monoclinic SnSi₃O₈ in C2 / SevenNet-l3i5 (machine-learned potential) / enthalpy of formation: -2.41 eV per atom
SrPbZrTiO6 in Pmm2 / PBE (remark: doubtful: it includes the strain energy of another functional's geometry) / enthalpy of formation: -2.79 eV per atom
orthorhombic Y₂Ni₈GaAl in Cmmm / PBEsol / enthalpy of formation: -0.51 eV per atom
monoclinic ZrTa₃Si₄ in Pm / PBEsol / enthalpy of formation: -0.60 eV per atom
tetragonal Lu₂CoAl₈ in P4/mmm / PBE (remark: doubtful: it includes the strain energy of another functional's geometry) / enthalpy of formation: -0.43 eV per atom
tetragonal MgZn₄S₅ in I4̄ / PET-MAD-S 1.6 (machine-learned potential) / enthalpy of formation: -1.15 eV per atom
tetragonal HfSnSe₄ in P4̄m2 / PBE (remark: doubtful: it includes the strain energy of another functional's geometry) / enthalpy of formation: -0.61 eV per atom
rhombohedral HfTa₃N₄ in R3̄m / PBEsol / enthalpy of formation: -1.30 eV per atom
rhombohedral B₆AlSb₇ in R3 / BLYP (remark: doubtful: it includes the strain energy of another functional's geometry) / enthalpy of formation: 0.37 eV per atom
rhombohedral KNaSb₂O₆ in R3 / PBE / enthalpy of formation: -1.56 eV per atom
trigonal HfOTe in P3m1 / LAK (remark: doubtful: it includes the strain energy of another functional's geometry) / enthalpy of formation: -1.97 eV per atom
hexagonal CaLuNH₂ in P6̄m2 / PET-OMAD-S (machine-learned potential) (remark: doubtful: it includes the strain energy of another functional's geometry) / enthalpy of formation: -0.40 eV per atom
trigonal PbGe₂C in P3m1 / rev-vdW-DF2 / enthalpy of formation: 0.45 eV per atom
SnZrBi₂Br₂, sheet / MACE-MPA-0 (machine-learned potential) / enthalpy of formation: -0.49 eV per atom
orthorhombic TaVSi₄ in C222 / PBE (remark: doubtful: it includes the strain energy of another functional's geometry) / enthalpy of formation: -0.44 eV per atom
orthorhombic W₂MoO₉ in Cmmm / PBE (remark: doubtful: it includes the strain energy of another functional's geometry) / enthalpy of formation: -2.02 eV per atom
orthorhombic SnGe₂N₄ in Imma / PBEsol (remark: doubtful) / enthalpy of formation: 0.04 eV per atom
orthorhombic KYTi₂O₆ in Amm2 / LDA (remark: doubtful: it includes the strain energy of another functional's geometry) / enthalpy of formation: -3.37 eV per atom
trigonal SiSSe in P3m1 / LDA / enthalpy of formation: -0.60 eV per atom
orthorhombic In₂ZnGe in Cmcm / r2SCAN (remark: doubtful: it includes the strain energy of another functional's geometry) / enthalpy of formation: 0.18 eV per atom
monoclinic Cu₂ScAlO₄ in C2/m / PBE / enthalpy of formation: -2.18 eV per atom
trigonal W₃VS₄Te₄ in P3m1 / LDA (remark: doubtful: it includes the strain energy of another functional's geometry) / enthalpy of formation: -0.54 eV per atom
trigonal Sc₅GaN₆ in P3̄m1 / PBE (remark: doubtful: it includes the strain energy of another functional's geometry) / enthalpy of formation: -1.60 eV per atom
monoclinic In₂GaAl₂P₅ in Cm / PBE / enthalpy of formation: -0.42 eV per atom
trigonal Hg₆S₃SeTe₂ in P3m1 / PBEsol (remark: doubtful) / enthalpy of formation: -0.13 eV per atom
PdAuSn8 in C222 / rSCAN (remark: doubtful: it includes the strain energy of another functional's geometry) / enthalpy of formation: -0.06 eV per atom
hexagonal CoAl₂Cu in P6̄m2 / PBE / enthalpy of formation: -0.21 eV per atom
tetragonal Pb₄Sb₂O in I4/mmm / PBE / enthalpy of formation: -0.24 eV per atom
monoclinic Bi₄O₄SeTe in C2/m / r2SCAN (remark: doubtful: it includes the strain energy of another functional's geometry) / enthalpy of formation: -1.04 eV per atom
AlBP2 in P-3m1 / PBEsol (remark: doubtful: it includes the strain energy of another functional's geometry) / enthalpy of formation: 0.06 eV per atom
alpha-zirconium monosilicide / SevenNet-l3i5 (machine-learned potential) / enthalpy of formation: -0.93 eV per atom; vs measured: formation enthalpy -37 kcal/mol (FeB type, 298 K)
monoclinic Pt₃NiGeSi₃ in Pm / MACE-MPA-0 (machine-learned potential) / enthalpy of formation: -0.60 eV per atom